Computed values

Q: What does r2SCAN meta-GGA give for SrSn3Ti4O12 [Amm2] (at 16 GPa)?
A: The calculated band gap is 1.0 eV.

Task: estimate the DFT-LDA result for RuFeP4 [P2/m] (+2% biaxial strain in the (001) plane, other dimensions held).
Answer: calculated band gap 0.2 eV

Task: estimate the r2SCAN meta-GGA result for YNbIr2Sb2 [Pmn2_1].
Answer: calculated band gap 0.8 eV

Q: What does HISS give for C20H18F2N2O4 [P-1] (at 1 GPa)?
A: The calculated band gap is 2.4 eV.

Q: What does HSE12s+SOC give for HfPtGe [Pnma]?
A: The calculated band gap is 0.0 eV.

Task: estimate the MN15-L result for CaPb2 [R-3m].
Answer: calculated band gap 0.0 eV

Q: What does HSE06@PBE give for BaAl2ZrO6 [P2_1/c] (at 2.5 GPa)?
A: The calculated band gap is 5.8 eV.

Q: What does MGGAC give for ZrNi4In [F-43m]?
A: The calculated band gap is 0.0 eV.

Q: What does HSE06 hybrid DFT give for YAlGeO5 [Pbam] (+2.25% shear strain between [100] and [001])?
A: The calculated band gap is 5.9 eV.

Q: What does HSE12s give for MoRu [R-3m]?
A: The calculated band gap is 0.0 eV.
Measurements on Mo0.5Ru0.5 (alloy) find a band gap of 0 eV (a metal, no gap).

Task: estimate the GLLB-SC result for Si2H2Cl4 [P2_1/c] (at 2 GPa).
Answer: calculated band gap 7.1 eV

Q: What does HSE06 hybrid DFT give for TiPtGe [P4/nmm]?
A: The calculated band gap is 0.0 eV.

Q: What does HSE06 hybrid DFT give for Bi2RuFeO6 [P4/mmm] (at 20 GPa)?
A: The calculated band gap is 0.0 eV.

Q: What does PBEsol+DMFT give for Ru2Pt7 [P-31m]?
A: The calculated band gap is 0.0 eV.

Q: What does HSE06 hybrid DFT give for ZnHgSSe [P3m1] (-1.5% biaxial strain in the (10-10) plane)?
A: The calculated band gap is 1.2 eV.

Task: estimate the HSE06 hybrid DFT result for Bi2As2Se3Te3 [R3m].
Answer: calculated band gap 0.6 eV